[BEEF-vdW on rev-vdW-DF2 geometries] Al(111) (clean surface), ordered monolayer of the amine C10H6F17N (R-NH2 → RNH2*, R = 1H,1H,2H,2H-perfluorodecyl), molecular coverage 2.42 nm⁻², 1 per periodic cell (remark: not checked against measurements; a thicker slab binds a little more weakly): reaction energy per molecule (from the uncoated surface and the gas, negative if favourable) = -1.37 eV
[BEEF-vdW on rev-vdW-DF2 geometries] Ag(111) (clean surface), ordered monolayer of the phosphonic acid C4H11O3P (R-PO(OH)2 → RPO3* + H2, R = butyl), molecular coverage 3.47 nm⁻², 1 per periodic cell (remark: not checked against measurements): reaction energy per molecule (from the uncoated surface and the gas, negative if favourable) = -0.02 eV, work function of the uncoated surface = 4.63 eV
[r2SCAN+rVV10 on rev-vdW-DF2 geometries] Ir(111) (clean surface), ordered monolayer of the phosphonic acid C6H7O3P (R-PO(OH)2 → RPO3* + H2, R = phenyl), molecular coverage 3.93 nm⁻², 2 per periodic cell (remark: not checked against measurements; a thicker slab probably binds a little more strongly): reaction energy per molecule (from the uncoated surface and the gas, negative if favourable) = -1.48 eV
[optB88-vdW on rev-vdW-DF2 geometries] clean rutile TiO2 (110) surface, ordered monolayer of the amine C12H27N (R-NH2 → RNH2*, R = dodecyl), molecular coverage 3.49 nm⁻², 2 per periodic cell (remark: not checked against measurements; sensitive to the slab's thickness): reaction energy per molecule (from the uncoated surface and the gas, negative if favourable) = -2.60 eV
[r2SCAN+rVV10 on rev-vdW-DF2 geometries] clean (110) facet of RuAl, ordered monolayer of the amine C18H39N (R-NH2 → RNH2*, R = octadecyl), molecular coverage 3.99 nm⁻², 1 per periodic cell (remark: not checked against measurements; r2SCAN+rVV10's magnetism here may be an artefact): reaction energy per molecule (from the uncoated surface and the gas, negative if favourable) = -2.63 eV, work function of the uncoated surface = 4.81 eV
[optB88-vdW on rev-vdW-DF2 geometries] bare Ta(110), ordered monolayer of the thiol C12H23F3S (R-SH → RS* + ½ H2, R = 12,12,12-trifluorododecyl), 4.35 molecules per nm², 1 per cell (remark: not checked against measurements): reaction energy per molecule (from the uncoated surface and the gas, negative if favourable) = -4.09 eV
[r2SCAN+rVV10 on rev-vdW-DF2 geometries] (0001) plane of low quartz (α-SiO2) with a silanol number of 9.7 OH/nm² (all geminal), ordered monolayer of the aminosilane C15H36N2Si (O-H* + R-SiMe2(NMe2) → O-SiMe2R* + HNMe2, R = 11-aminoundecyl), molecular coverage 3.25 nm⁻², 2 per periodic cell (remark: not checked against measurements): reaction energy per molecule (from the uncoated surface and the gas, negative if favourable) = -1.04 eV
[r2SCAN+rVV10 on rev-vdW-DF2 geometries] hydroxylated monoclinic ZrO2(-111), with 4.5 bridging OH per nm², ordered monolayer of the silanetriol C6H8O3Si (O-H* + R-Si(OH)3 → O-Si(OH)2R* + H2O, R = phenyl), 4.51 molecules per nm², 2 per cell (remark: not checked against measurements; the silanes aren't cross-linked; includes a rearrangement of the surface): reaction energy per molecule (from the uncoated surface and the gas, negative if favourable) = -1.42 eV
[rev-vdW-DF2] bare hexagonal La2O3(0001), ordered monolayer of C6H6O (R-OH → RO* + H*, R = phenyl, H* on a surface anion), 2.99 molecules per nm², 2 per cell (remark: not checked against measurements; includes a rearrangement of the surface): reaction energy per molecule (from the uncoated surface and the gas, negative if favourable) = -1.67 eV, reaction energy per area (from the uncoated surface and the gas, negative if favourable) = -5.0 eV/nm²
[BEEF-vdW on rev-vdW-DF2 geometries] bare monoclinic HfO2(001), ordered monolayer of the thiol C11H22S (R-SH → RS* + H*, R = undec-10-enyl, H* on a surface anion), 3.79 molecules per nm², 1 per cell (remark: not checked against measurements; the surface may rebuild to a lower form): reaction energy per molecule (from the uncoated surface and the gas, negative if favourable) = -1.43 eV
[r2SCAN+rVV10 on rev-vdW-DF2 geometries] bare tetragonal SrTiO3(001), TiO2-ended, ordered monolayer of the sulfonic acid C4H10O3S (R-SO3H → RSO3* + H*, R = butyl, H* on a surface anion), molecular coverage 2.2 nm⁻², 2 per periodic cell (remark: not checked against measurements): reaction energy per molecule (from the uncoated surface and the gas, negative if favourable) = -3.30 eV
[BEEF-vdW on rev-vdW-DF2 geometries] bare wurtzite ZnO(10-10), ordered monolayer of the phosphonic acid C11H25O3P (R-PO(OH)2 → RPO3H* + H*, R = undecyl, H* on a surface anion), molecular coverage 2.98 nm⁻², 1 per periodic cell (remark: not checked against measurements): reaction energy per molecule (from the uncoated surface and the gas, negative if favourable) = -3.52 eV
[BEEF-vdW on rev-vdW-DF2 geometries] clean β-Mo2N(001), ordered monolayer of the amine C18H39N (R-NH2 → RNH2*, R = octadecyl), molecular coverage 5.54 nm⁻², 1 per periodic cell (remark: not checked against measurements; r2SCAN+rVV10's magnetism here may be an artefact; the uncoated surface has a lower, rebuilt form): reaction energy per molecule (from the uncoated surface and the gas, negative if favourable) = -1.55 eV
[rev-vdW-DF2] bare Re(0001), ordered monolayer of the phosphonic acid C8H19O3P (R-PO(OH)2 → RPO3H* + ½ H2, R = octyl), 4.36 molecules per nm², 2 per cell (remark: not checked against measurements): reaction energy per molecule (from the uncoated surface and the gas, negative if favourable) = -2.88 eV, reaction energy per area (from the uncoated surface and the gas, negative if favourable) = -12.6 eV/nm², work function of the uncoated surface = 5.29 eV
[BEEF-vdW on rev-vdW-DF2 geometries] clean Ta-terminated θ-TaN(0001), ordered monolayer of the amine C12H27N (R-NH2 → RNH2*, R = dodecyl), molecular coverage 4.48 nm⁻², 1 per periodic cell (remark: not checked against measurements; the uncoated surface has a lower, rebuilt form): reaction energy per molecule (from the uncoated surface and the gas, negative if favourable) = -1.57 eV
[optB88-vdW on rev-vdW-DF2 geometries] Cu(100) (clean surface), ordered monolayer of the alcohol C18H38O (R-OH → RO* + ½ H2, R = octadecyl), molecular coverage 5.26 nm⁻², 2 per periodic cell (remark: not checked against measurements): reaction energy per molecule (from the uncoated surface and the gas, negative if favourable) = -2.57 eV
[optB88-vdW on rev-vdW-DF2 geometries] Mo(110) (clean surface), ordered monolayer of the phosphonic acid C7H9O3P (R-PO(OH)2 → RPO3H* + ½ H2, R = benzyl), molecular coverage 4.77 nm⁻², 2 per periodic cell (remark: not checked against measurements): reaction energy per molecule (from the uncoated surface and the gas, negative if favourable) = -3.26 eV
[BEEF-vdW on rev-vdW-DF2 geometries] Pt(111) (clean surface), ordered monolayer of the phosphonic acid C12H27O3P (R-PO(OH)2 → RPO3H* + ½ H2, R = dodecyl), molecular coverage 3.75 nm⁻², 1 per periodic cell (remark: not checked against measurements): reaction energy per molecule (from the uncoated surface and the gas, negative if favourable) = -1.06 eV, work function of the uncoated surface = 5.92 eV
[optB88-vdW on rev-vdW-DF2 geometries] Co(0001) (clean surface), ordered monolayer of the carboxylic acid C8H8O2 (R-COOH → RCOO* + ½ H2, R = benzyl), molecular coverage 4.76 nm⁻², 2 per periodic cell (remark: not checked against measurements): reaction energy per molecule (from the uncoated surface and the gas, negative if favourable) = -1.66 eV
[r2SCAN+rVV10 on rev-vdW-DF2 geometries] H-passivated Si(111) surface with one H per top-layer Si, ordered monolayer of the alkene C13H27N (Si-H* + R-CH=CH2 → Si-CH2CH2R*, R = 11-aminoundecyl), molecular coverage 3.91 nm⁻², 2 per periodic cell (remark: not checked against measurements): reaction energy per molecule (from the uncoated surface and the gas, negative if favourable) = -2.53 eV
[BEEF-vdW on rev-vdW-DF2 geometries] bare CoSi2(111), ending in a Si-Co-Si trilayer, ordered monolayer of the amine C8H19N (R-NH2 → RNH2*, R = octyl), molecular coverage 4.1 nm⁻², 2 per periodic cell (remark: not checked against measurements; not every molecule is bonded to the surface): reaction energy per molecule (from the uncoated surface and the gas, negative if favourable) = -1.01 eV
[rev-vdW-DF2] bare TiN(100), ordered monolayer of the sulfonic acid C8H18O3S (R-SO3H → RSO3* + ½ H2, R = octyl), 4.48 molecules per nm², 2 per cell (remark: not checked against measurements): reaction energy per molecule (from the uncoated surface and the gas, negative if favourable) = -3.19 eV, reaction energy per area (from the uncoated surface and the gas, negative if favourable) = -14.3 eV/nm², work function of the uncoated surface = 3.19 eV
[rev-vdW-DF2] clean (110) facet of NiAl, ordered monolayer of the carboxylic acid C11H5F17O2 (R-COOH → RCOO* + ½ H2, R = 1H,1H,2H,2H-perfluorodecyl), molecular coverage 2.47 nm⁻², 2 per periodic cell (remark: not checked against measurements): reaction energy per molecule (from the uncoated surface and the gas, negative if favourable) = -2.13 eV, reaction energy per area (from the uncoated surface and the gas, negative if favourable) = -5.3 eV/nm², work function of the uncoated surface = 4.89 eV
[optB88-vdW on rev-vdW-DF2 geometries] clean rutile SnO2 (110) surface, ordered monolayer of the thiol C10H5F17S (R-SH → RS* + H*, R = 1H,1H,2H,2H-perfluorodecyl, H* on a surface anion), molecular coverage 1.86 nm⁻², 2 per periodic cell (remark: not checked against measurements; sensitive to the slab's thickness): reaction energy per molecule (from the uncoated surface and the gas, negative if favourable) = -3.12 eV
[r2SCAN+rVV10 on rev-vdW-DF2 geometries] bare Ni(111), ordered monolayer of the carboxylic acid C11H5F17O2 (R-COOH → RCOO* + ½ H2, R = 1H,1H,2H,2H-perfluorodecyl), 2.75 molecules per nm², 1 per cell (remark: not checked against measurements): reaction energy per molecule (from the uncoated surface and the gas, negative if favourable) = -1.79 eV, work function of the uncoated surface = 5.01 eV
[r2SCAN+rVV10 on rev-vdW-DF2 geometries] Ru(10-10) (clean surface), ordered monolayer of the phosphonic acid C8H19O3P (R-PO(OH)2 → RPO3H* + ½ H2, R = octyl), molecular coverage 4.36 nm⁻², 1 per periodic cell (remark: not checked against measurements): reaction energy per molecule (from the uncoated surface and the gas, negative if favourable) = -3.18 eV, work function of the uncoated surface = 4.83 eV
[rev-vdW-DF2] bare AlN(10-10), ordered monolayer of the thiol C12H10S (R-SH → RS* + H*, R = biphenyl-4-yl, H* on a surface anion), 2.59 molecules per nm², 2 per cell (remark: not checked against measurements): reaction energy per molecule (from the uncoated surface and the gas, negative if favourable) = -3.70 eV, reaction energy per area (from the uncoated surface and the gas, negative if favourable) = -9.6 eV/nm²
[r2SCAN+rVV10 on rev-vdW-DF2 geometries] W(110) (clean surface), ordered monolayer of the carboxylic acid C12H22O2 (R-COOH → RCOO* + ½ H2, R = undec-10-enyl), molecular coverage 4.04 nm⁻², 2 per periodic cell (remark: not checked against measurements; a carboxylate has bent over, and binds through its carbon too): reaction energy per molecule (from the uncoated surface and the gas, negative if favourable) = -3.15 eV
[optB88-vdW on rev-vdW-DF2 geometries] bare rutile GeO2(110), ordered monolayer of the thiol C18H38S (R-SH → RS* + H*, R = octadecyl, H* on a surface anion), 3.74 molecules per nm², 2 per cell (remark: not checked against measurements; sensitive to the slab's thickness): reaction energy per molecule (from the uncoated surface and the gas, negative if favourable) = -3.35 eV
[rev-vdW-DF2] bare Pd(111), ordered monolayer of the phosphonic acid C6H7O3P (R-PO(OH)2 → RPO3H* + ½ H2, R = phenyl), 4.36 molecules per nm², 2 per cell (remark: not checked against measurements; r2SCAN+rVV10's magnetism here may be an artefact; without spin, though the layer may be magnetic): reaction energy per molecule (from the uncoated surface and the gas, negative if favourable) = -1.25 eV, reaction energy per area (from the uncoated surface and the gas, negative if favourable) = -5.5 eV/nm²
[BEEF-vdW on rev-vdW-DF2 geometries] Ti(0001) (clean surface), ordered monolayer of the thiol C18H38S (R-SH → RS* + ½ H2, R = octadecyl), molecular coverage 3.85 nm⁻², 2 per periodic cell (remark: not checked against measurements; r2SCAN+rVV10's magnetism here may be an artefact; without spin, though the layer may be magnetic): reaction energy per molecule (from the uncoated surface and the gas, negative if favourable) = -3.51 eV
[optB88-vdW on rev-vdW-DF2 geometries] clean (100) facet of ZrN, ordered monolayer of the amine C8H19N (R-NH2 → RNH2*, R = octyl), molecular coverage 3.82 nm⁻², 2 per periodic cell (remark: not checked against measurements): reaction energy per molecule (from the uncoated surface and the gas, negative if favourable) = -1.88 eV